When Ta on Hf's site in HfO2 (Pca21) (charge 0, spin 1/2, about C1 symmetry, nucleus: O with 2 Hf at 2.04 to 2.15 Å and 1 Ta at 2.10 Å, 2.1 Å from the atom with the most spin) is calculated with r2SCAN on HSE06 geometries (remark: the electron may be partly the host's own), the quadrupole coupling eQVzz/h of ¹⁷O is 2.13 MHz and the net spin on the atom (in its Voronoi cell) is 0.024 electrons.
We ran DFT-HSE06 on Pd on Mo's site in 2H-MoSe2 (P63/mmc) (remark: this charge state isn't settled) and found that its distance from the Pd atom to its nearest neighbour, Se (charge -3) is 2.40 Å and its displacement of the Pd atom from the lattice site (charge -3) is 0.65 Å.
When in-diffusion of F at Ni-terminated δ-Ni2Si(100) (cell axes with b < a < c, weakest-bound atom of 9.6 F/nm² adsorbed (5 per cell), the other adatoms kept on the surface, from the most stable surface site into the most stable site within the top 2.15 Å) is calculated with r2SCAN+rVV10 + harmonic transition-state theory on rescaled rev-vdW-DF2 geometries and vibrations (remark: not checked against measurements; the layer reconstructs the surface, and other reconstructions may be lower; metastable, as a structure with another adatom moved lies lower; the saddle leads to a state with another adatom moved), the log10 of the rate constant in s⁻¹ (200 °C) is -17.8, the log10 of the rate constant in s⁻¹ (300 °C) is -12.4 and the log10 of the rate constant in s⁻¹ (400 °C) is -8.7.
We ran DFT-r2SCAN on an In atom (bonded to 6 O; 3.62 Å from the defect) at an O vacancy holding one H (charge +1; as H on metal; the missing O was bonded to 4 In; nearest metals In at 2.2 Å, In at 2.2 Å, In at 2.4 Å, In at 2.6 Å and In at 3.6 Å) in a-In-Ga-O (cation ratio In:Ga = 2:1) (remark: not checked against measurements; a learned potential made the glass; without the cell's charged background, about 0.2 eV higher per unit of positive charge; with the core hole its sign may differ) and found that its initial-state In 1s binding-energy shift (relative to its element's mean in the defect-free film) is -0.39 eV and its initial-state In 1s binding-energy shift (relative to the same atom without the defect) is 0.13 eV.
We ran r2SCAN with HSE06 band edges on Bi on Al's site in rhombohedral AlF3 and found that its zero phonon line (electron capture at charge +1) is 8.00 eV, its relaxation energy (electron capture at charge +1) is 1.41 eV, its mean phonon energy (electron capture at charge +1) is 82 meV, its lower bound on the Huang Rhys factor (electron capture at charge +1) is 17.2, its classical barrier to nonradiative capture (electron capture at charge +1) is 7.73 eV and its emission width at 300 K (electron capture at charge +1) is 0.83 eV.
When Ga on In's site next to Ga on In's site in bixbyite In2O3 (Ia-3) (charge +1, spin 1/2, on the In site with 6 O at a mean 2.18 Å and the In site with 6 O at a mean 2.19 Å, about C1 symmetry, nucleus: O with 1 Ga at 2.08 Å and 2 In at 2.19 to 2.31 Å, with the most spin) is calculated with DFT-HSE06, the principal ¹⁷O hyperfine value (smallest in size) is 75.1 MHz, the principal ¹⁷O hyperfine value (middle in size) is 75.9 MHz, the principal ¹⁷O hyperfine value (largest in size) is -298 MHz and the core-polarization part of the isotropic ¹⁷O hyperfine coupling is 108 MHz.
We ran DD-r2SCAN on diffusion of O-site Cl via O vacancies in hafnon (HfO4Si) (path: the lowest for long-range travel, charge +1) (remark: not checked against measurements) and found that its lowest principal value of the saddle's elastic dipole less the ground state's orientation average (positive if it expands the crystal) is -13.2 eV, its middle principal value of the saddle's elastic dipole less the ground state's orientation average (positive if it expands the crystal) is -4.4 eV and its highest principal value of the saddle's elastic dipole less the ground state's orientation average (positive if it expands the crystal) is 14.4 eV.
We ran DFT-PBEsol on Mg substituting for Ni at the Σ3 (111)[1-10] symmetric tilt grain boundary in CsCl-type NiAl (one solute atom per 0.57 nm²) (remark: not checked against measurements) and found that its segregation energy from a substitutional site in bulk NiAl (negative if bound) (most stable site) is -0.33 eV.
We ran RPBE//rev-vdW-DF2 on Ti(CH3)2/Ti5Si3(0001) with mixed Si/Ti termination (remark: the same calculation in rev-vdW-DF2 missed its lab check; the program warned about an electronic state) and found that its formation energy (against Ti(s), CH4(g) and H2(g)) is 0.49 eV.
We ran DFT-r2SCAN on an O atom (bonded to 3 Ga and 1 Zn; to 2 Ga and 2 Zn without the defect; 2.72 Å from the defect) at an O vacancy holding one H (charge +1; as H on metal; the missing O was bonded to 2 Ga and 2 Zn; nearest metals Ga at 2.2 Å, Zn at 2.4 Å, Ga at 2.4 Å, Zn at 2.6 Å and Ga at 3.5 Å) in a-Ga-Zn-O (cation ratio Ga:Zn = 2:1) (remark: not checked against measurements; a learned potential made the glass; without the cell's charged background, about 0.2 eV higher per unit of positive charge; with the core hole its sign may differ) and found that its initial-state O 1s binding-energy shift (relative to its element's mean in the defect-free film) is -0.38 eV and its initial-state O 1s binding-energy shift (relative to the same atom without the defect) is -0.12 eV.
We ran DD-PBE0 on HSE06 geometries on the Au–Ga complex (AuSi–GaSi) in diamond cubic Si (Fd-3m) (charge +1, spin 1/2, about Cs symmetry, nucleus: Si with 3 Si at 2.34 to 2.36 Å and 1 Au at 2.42 Å, with the most spin) and found that its net spin on the atom (in its Voronoi cell) is 0.193 electrons.
We ran HISS on the F-decorated V_O near the interface between SiO2 and the polar GaN surfaces (1.2 Å deep in a-SiO2 on Ga-face GaN (0001), interface 1) (remark: one site in one model; a metastable level in HSE06; the same calculation in HSE06 missed its lab check) and found that its transition level above valence band of GaN (+1/0) is 3.58 eV.
When a single Pd adatom on a free monolayer of MoS2, with one top S in 16 missing (unreacted on the surface) is calculated with HSE06+D3(BJ)//r2SCAN+rVV10 (remark: the same calculation in r2SCAN+rVV10 missed its lab check), the binding energy against the free atom (positive if bound) is 4.32 eV.
We ran r2SCAN+rVV10 on the band of the Ru-O stretch of OH bonded to Ru (mixed with the skeletal bend at C bonded to O and Ru; skeletal bend at Ru bonded to two C and three O; one mode per cell) at the reacting site after the step O-Ru(C5H5)(CO)2* + H2O → O-Ru(OH)(CO)2* + CpH (earlier: RuCpEt(CO)2 binds at O-H and loses Et as C2H6) on α-cristobalite SiO2(101) with a single-silanol density of 4.9 nm⁻² (cell area 1.6 nm²) (remark: the product may have lower forms; less sure, as it couples to atoms that were held) and found that its share of the named motion in the band is 54 %.
We ran PW6B95-D3(BJ)//ωB97X-D3(BJ) on the gas-phase formation of GeH3SiHCl2 and H2 from GeH4 and SiH2Cl2 by silylation (remark: not checked against measurements) and found that its activation enthalpy at 298 K (from separated reactants, singlet path) is 250.7 kJ/mol.
When the gas-phase dissociative ionization e⁻ + Fe(CO)3(py) → Fe(CO)3 + pyridine⁺ + 2 e⁻ (py: pyridine) is calculated with B2GP-PLYP-D3(BJ)//ωB97X-D3(BJ) (remark: not checked against measurements; spin-contaminated), the thermochemical threshold energy at 0 K is 10.15 eV.